Calculated properties

Within DFT-r2SCAN, SrPdScSe₃ (Cmcm) is found to have an electrons per atom (filled shells, Pd 4d) of 9.2, a band centre from the Fermi level (filled shells, Pd 4d) of -2.59 eV, an electrons per atom (filled shells, Sc 3d) of 1.7, an electrons per atom (filled shells, Se 4p) of 4.9 and a band centre from the Fermi level (filled shells, Se 4p) of -2.96 eV.
Within DFT-r2SCAN, YPb₃ (Pm3̄m) is found to have a permittivity at 633 nm (ε1) of -18 and a permittivity at 633 nm (ε2) of 21.
MoCu₅ (P4/mmm) was studied in DFT-r2SCAN, where its interband ε2 (3 eV) equals 15 and its interband ε2 (5 eV) equals 7.0.
LiAlP4O12 (Pbcn) was studied in DFT-r2SCAN, where its distance to the next valence band equals 0.00 eV.
Ba₂AgSi₃ (Fmmm) was studied in DFT-r2SCAN, where its states at the Fermi level per eV per atom of its element (Ba 5d) equals 0.26, its states at the Fermi level per eV per atom of its element (Ag 4d) equals 0.012 and its states at the Fermi level per eV per atom of its element (Si 3p) equals 0.12.
Rb₂TeSe₄ (C2/m) was studied in r2SCAN+rVV10, where its electron mass (at 19° from [101]) equals 0.20 m_e, its electron mass (at 21° from c) equals 2.1 m_e and its electron mass (along b) equals 4.6 m_e.
Within DFT-r2SCAN, monoclinic lanthanum orthotantalate (P2₁/c) is found to have an elastic constant (C46) of -7.8 GPa.
BaEuMgBi₂ (Cmc2₁) was studied in r2SCAN+rVV10, where its magnetic moment equals 1.40 μB/atom.
BiGa₂O₂(AsO₄) (C2/c) was studied in DFT-r2SCAN, where its electron effective mass equals 0.55 m_e.
Ra₂NiWO₆ (Fm3̄m) was studied in r2SCAN+U, where its distance to the next valence band of its spin equals 0.00 eV.
Ba3Ag (P4/mmm) was studied in DFT-r2SCAN, where its bulk modulus equals 13 GPa.
Within DFT-r2SCAN, V₂W (Fd3̄m) is found to have a states at the Fermi level per eV per atom of its element (V 3d) of 0.48 and a states at the Fermi level per eV per atom of its element (W 5d) of 0.36.